a slab model of the monoclinic HfO2 (100) surface (P21/c, free-standing, 6 cation layers) (after adsorption of 2 HCl per 27 Å² on each of the two surfaces) was studied in PBEsol on r2SCAN+rVV10 geometries (remark: not checked against measurements), where its γ_surf (mean of both faces, relative to the crystal and free HCl at 0 K) equals -0.2 J m-2, its energy with respect to the bulk monoclinic (P21/c) phase and isolated HCl at 0 K equals -46.3 meV per cation and its ΔE per adsorbed HCl with respect to the clean film (negative when adsorption is favored) equals -1.680 eV.
Within r2SCAN+rVV10, a free-standing (011) film of 8 cation layers cut from monoclinic (P21/c) ZrO2 (with 2 H2O taken up on each face per 38 Å² cell) (remark: this method missed its lab check) is found to have a γ_surf (mean of both faces, relative to the crystal and free H2O at 0 K) of 0.3 J m-2 and a ΔE per adsorbed H2O with respect to the clean film (negative when adsorption is favored) of -1.821 eV.
The (10-12) surface of VSi2 (P6222) (outer planes as cut: Si/Si2/Si/Si at depths of 0.0/0.4/0.9/1.2 Å) was studied in RPBE//rev-vdW-DF2 (remark: not checked against measurements), where its γ_surf (at mid-range chemical potentials) equals 1.9 J m-2.
Within RPBE//rev-vdW-DF2, the TaSi2(10-11) surface (#181) (outer planes as cut: Si/Si/Si/Si at depths of 0.0/0.6/0.7/1.3 Å) (remark: not checked against measurements) is found to have a γ_surf (at mid-range chemical potentials) of 1.9 J m-2.
Within r2SCAN+rVV10, a slab model of the monoclinic Hf0.5Zr0.5O2 (111) surface (P21/c, free-standing, 5 cation layers) (alternating planes of hafnium and zirconium, subjected to a biaxial strain of +3%, pristine surfaces) (remark: not checked against measurements) is found to have a γ_surf (mean of both faces, relative to the equally strained crystal) of 1.7 J m-2, an energy with respect to strain-free monoclinic bulk (P21/c) of 620.2 meV per cation, a relative energy of the identically strained bulk counterpart (unstrained monoclinic P21/c bulk taken as zero) of 59.9 meV per cation and an absolute vacuum-level difference between the two surfaces of 0.02 eV.
Within PBEsol on r2SCAN+rVV10 geometries, a free-standing (110) film of 8 cation layers cut from cubic (fluorite, Fm-3m) CeO2 (with 1 H2O taken up on each face per 42 Å² cell) (remark: the same calculation in r2SCAN+rVV10 missed its lab check) is found to have a γ_surf (mean of both faces, relative to the crystal and free H2O at 0 K) of 0.8 J m-2 and a ΔE per adsorbed H2O with respect to the clean film (negative when adsorption is favored) of -0.948 eV.
the NiSi2(311) surface (#225) (outer planes as cut: Si/Ni/Si/Si at depths of 0.0/0.4/0.8/1.6 Å) was studied in optB88-vdW//rev-vdW-DF2 (remark: not checked against measurements; in this method the crystal is unstable against its neighbouring phases), where its γ_surf equals 1.3 J m-2.
the Ni2Al3(01-11) surface (#164) (outer planes as cut: Al/Ni/Al/Ni at depths of 0.0/0.4/0.9/1.4 Å, axes: 4.0 × 4.0 × 4.9 Å) was studied in rev-vdW-DF2 (remark: not checked against measurements), where its γ_surf equals 1.8 J m-2.
Within RPBE//rev-vdW-DF2, the (102) surface of Rh2Si (Pnma) (outer planes as cut: Rh/Rh/Rh/Rh at depths of 0.0/0.1/0.3/0.7 Å, axes: 5.5 × 3.9 × 7.4 Å) (remark: not checked against measurements) is found to have a γ_surf (at mid-range chemical potentials) of 2.0 J m-2.
a free-standing θ-Al2O3(100) slab (C2/m) with 6 cation layers (clean surfaces, biaxial strain ε = +2%, indices of the 11.8 × 2.9 × 5.6 Å bulk cell) was studied in HSE06 on r2SCAN+rVV10 geometries (remark: not checked against measurements), where its γ_surf (mean of both faces, relative to the equally strained crystal) equals 0.8 J m-2, its energy relative to the bulk α (corundum, R-3c) phase without strain equals 197.6 meV per cation, its energy of the equally strained crystal that it was cut from relative to the bulk α (corundum, R-3c) phase without strain equals 61.6 meV per cation and its absolute vacuum-level difference between the two surfaces equals 0.00 eV.
Within r2SCAN+rVV10, a freestanding (10-10)-oriented α-Ga2O3 (corundum structure, R-3c) film 7 cation layers thick (indices in the a, b, c = 5.0, 5.0, 13.4 Å setting, adsorbate-free) (remark: not checked against measurements) is found to have a γ_surf (mean of both faces) of 2.0 J m-2, an energy relative to the bulk β (C2/m) phase of 602.6 meV per cation, an energy of the crystal that it was cut from relative to the bulk β (C2/m) phase of -1.3 meV per cation and an absolute vacuum-level difference between the two surfaces of 0.00 eV.
Within PBEsol on r2SCAN+rVV10 geometries, a Pbcn GeO2 (110) slab model (α-PbO2 prototype, 3 cation layers, no substrate) (indices in the a, b, c = 4.3, 5.3, 4.8 Å setting, adsorbate-free) (remark: not checked against measurements) is found to have a γ_surf (mean of both faces) of 1.3 J m-2, an energy relative to bulk rutile (P42/mnm) of 533.5 meV per cation, an E_rel of the parent bulk (ref. bulk rutile, P42/mnm) of 98.0 meV per cation and an absolute vacuum-level difference between the two surfaces of 0.00 eV.